Computed values

gas-phase reaction ZrCl3(NHtBu) → ZrCl3 + NHtBu
functional: PBE0-D3(BJ)
Zr-N bond length to the leaving ligand in the reactant: 1.980 angstrom
total Wiberg-Mayer bond index to the leaving ligand: 1.17
relaxed stretching force constant of the bond being broken: 343 N/m
Bader charge of the leaving ligand in the reactant: -0.46 e
electronic bond dissociation energy without fragment relaxation: 428 kJ mol⁻¹

substitutional chlorine impurity (Cl_O) in amorphous In-Ga-Zn-O of composition In:Ga:Zn = 1:1:2, at an O site originally bonded to Zn at 1.94 Å, Zn at 2.00 Å, In at 2.12 Å, Ga at 2.14 Å, Fermi level at the conduction band minimum, against ½Cl2 and ½O2
functional: HSE06 hybrid DFT
remark: a learned potential made the glass; not checked against measurements; one site in one model
E^f (q = +1): 2.07 eV

cubic yttrium sesquioxide, Mn incorporated on the Y sublattice, in its lowest form at each charge
functional: HSE06 hybrid DFT
remark: the supercell may bias an open shell's anisotropy; not checked against measurements
(dE_f/dε_∥)_min over orientations, (001) biaxial strain, tension positive, q = 0: 49 meV/%
largest (most positive or least negative) strain derivative of the formation energy among defect orientations, (001) biaxial tension, q = 0: 142 meV/%
strain derivative of the defect formation energy for uniaxial stress along [110] (tensile strain positive), charge state 0, minimum over defect orientations: 5 meV/%
strain sensitivity of the defect formation energy under [110] uniaxial tensile stress, signed maximum over orientations (q = 0): 109 meV/%

clean Si0.75Ge0.25(001)-2×1, band of the antisymmetric Ge-H stretch of GeH3 bonded to Si (one mode per cell) at the reacting site after the step GeH4(g) → GeH3* + H* (at the two atoms of one dimer (bare Si and bare Si)), 2.4 nm² cell
functional: DFT (PBEsol)
remark: the product may have lower forms
mean bond distance of the stretching bonds: 1.536 angstrom